Computed values

compound  symmetry  case  functional  remark  result
Cu2HgSiSeS3  Cm  (110) surface  band alignment (HSE06, as a correction to r²SCAN+rVV10)  about 0.4 eV less on a face of like energy; a learned potential puts a cut that couldn't be used 0.12 J/m² lower  HER driving force of conduction-band electrons at pH 7 from HSE06 -0.09 eV; lower of the HER and OER driving forces at pH 7 for the most stable facet (HSE06) -0.09 eV
MgTe  F-43m  (110) surface  band alignment (HSE06, as a correction to r²SCAN+rVV10)  -  HER driving force of conduction-band electrons at pH 7 from HSE06 1.18 eV; depth of the valence band edge below the water oxidation level at pH 7 with the HSE06 hybrid functional 1.08 eV; lower of the HER and OER driving forces at pH 7 for the most stable facet (HSE06) 1.08 eV
LiAgInF5  C2/c  (011) surface  band alignment (HSE06, as a correction to r²SCAN+rVV10)  a learned potential puts a cut that couldn't be used 0.12 J/m² lower  HER driving force of conduction-band electrons at pH 7 from HSE06 -0.11 eV; depth of the valence band edge below the water oxidation level at pH 7 with the HSE06 hybrid functional 2.91 eV; lower of the HER and OER driving forces at pH 7 for the most stable facet (HSE06) -0.11 eV
Zn3BeTe4  P-43m  (110) surface  band alignment (HSE06, as a correction to r²SCAN+rVV10)  -  HER driving force of conduction-band electrons at pH 7 from HSE06 1.16 eV; depth of the valence band edge below the water oxidation level at pH 7 with the HSE06 hybrid functional 0.39 eV; lower of the HER and OER driving forces at pH 7 for the most stable facet (HSE06) 0.39 eV
AgCdAlTe3  Cm  (010) surface  band alignment (HSE06, as a correction to r²SCAN+rVV10)  -  HER driving force of conduction-band electrons at pH 7 from HSE06 0.24 eV; depth of the valence band edge below the water oxidation level at pH 7 with the HSE06 hybrid functional -0.03 eV; lower of the HER and OER driving forces at pH 7 for the most stable facet (HSE06) -0.03 eV
SnO  Cmce  (001) surface  band alignment (HSE06, as a correction to r²SCAN+rVV10)  -  HER driving force of conduction-band electrons at pH 7 from HSE06 0.66 eV; depth of the valence band edge below the water oxidation level at pH 7 with the HSE06 hybrid functional -0.02 eV; lower of the HER and OER driving forces at pH 7 for the most stable facet (HSE06) -0.02 eV
Ag2ZnSiSeS3  Cm  (110) surface  band alignment (HSE06, as a correction to r²SCAN+rVV10)  from the mean of two faces 0.6 eV apart; about 0.7 eV less on a face of like energy  HER driving force of conduction-band electrons at pH 7 from HSE06 -0.01 eV; lower of the HER and OER driving forces at pH 7 for the most stable facet (HSE06) -0.01 eV
spinel Y2CdS4  -  (100) surface, atoms: as cut, against: water  band alignment (HSE06, as a correction to r²SCAN+rVV10)  -  HER driving force of conduction-band electrons at pH 7 from HSE06 0.96 eV; depth of the valence band edge below the water oxidation level at pH 7 with the HSE06 hybrid functional -0.08 eV; limiting driving force for water splitting at pH 7 (HSE06) -0.08 eV
K3BP2  C2/c  (11-1) surface  band alignment (HSE06, as a correction to r²SCAN+rVV10)  about 0.9 eV more on a face of like energy  HER driving force of conduction-band electrons at pH 7 from HSE06 3.06 eV
CuGa3As2Te2  Fmm2  (100) surface, against: water  band alignment (HSE06, as a correction to r²SCAN+rVV10)  from the mean of two faces 0.3 eV apart  HER driving force of conduction-band electrons at pH 7 from HSE06 0.14 eV; depth of the valence band edge below the water oxidation level at pH 7 with the HSE06 hybrid functional -0.18 eV; lower of the HER and OER driving forces at pH 7 for the most stable facet (HSE06) -0.18 eV
Cs2CdTe2  Ibam  (010) surface  band alignment (HSE06, as a correction to r²SCAN+rVV10)  -  HER driving force of conduction-band electrons at pH 7 from HSE06 2.99 eV; depth of the valence band edge below the water oxidation level at pH 7 with the HSE06 hybrid functional -1.24 eV; lower of the HER and OER driving forces at pH 7 for the most stable facet (HSE06) -1.24 eV
MgCdSi2P4  I-4  (110) surface, against: water  band alignment (HSE06, as a correction to r²SCAN+rVV10)  -  HER driving force of conduction-band electrons at pH 7 from HSE06 0.19 eV; depth of the valence band edge below the water oxidation level at pH 7 with the HSE06 hybrid functional 0.67 eV; limiting driving force for water splitting at pH 7 (HSE06) 0.19 eV
Cu2ZnSiSeS3  Cm  (001) surface  band alignment (HSE06, as a correction to r²SCAN+rVV10)  -  HER driving force of conduction-band electrons at pH 7 from HSE06 1.07 eV; depth of the valence band edge below the water oxidation level at pH 7 with the HSE06 hybrid functional 0.02 eV; lower of the HER and OER driving forces at pH 7 for the most stable facet (HSE06) 0.02 eV
AlS  P63/mmc  (0001) surface  band alignment (HSE06, as a correction to r²SCAN+rVV10)  -  HER driving force of conduction-band electrons at pH 7 from HSE06 -0.17 eV; depth of the valence band edge below the water oxidation level at pH 7 with the HSE06 hybrid functional 0.95 eV; lower of the HER and OER driving forces at pH 7 for the most stable facet (HSE06) -0.17 eV
zinc-blende GaN  F-43m  (110) surface  band alignment (HSE06, as a correction to r²SCAN+rVV10)  -  HER driving force of conduction-band electrons at pH 7 from HSE06 0.56 eV; depth of the valence band edge below the water oxidation level at pH 7 with the HSE06 hybrid functional 1.26 eV; lower of the HER and OER driving forces at pH 7 for the most stable facet (HSE06) 0.56 eV
SrYScTe4  Pnma  (100) surface, against: water  band alignment (HSE06, as a correction to r²SCAN+rVV10)  -  HER driving force of conduction-band electrons at pH 7 from HSE06 0.61 eV; depth of the valence band edge below the water oxidation level at pH 7 with the HSE06 hybrid functional -0.79 eV; lower of the HER and OER driving forces at pH 7 for the most stable facet (HSE06) -0.79 eV
BeTe  F-43m  (110) surface, atoms: as cut, against: water  band alignment (HSE06, as a correction to r²SCAN+rVV10)  -  HER driving force of conduction-band electrons at pH 7 from HSE06 1.41 eV; depth of the valence band edge below the water oxidation level at pH 7 with the HSE06 hybrid functional -0.10 eV; limiting driving force for water splitting at pH 7 (HSE06) -0.10 eV
Bi2Se3  Pnma  (100) surface  band alignment (HSE06, as a correction to r²SCAN+rVV10)  -  HER driving force of conduction-band electrons at pH 7 from HSE06 -0.07 eV; depth of the valence band edge below the water oxidation level at pH 7 with the HSE06 hybrid functional 0.27 eV; lower of the HER and OER driving forces at pH 7 for the most stable facet (HSE06) -0.07 eV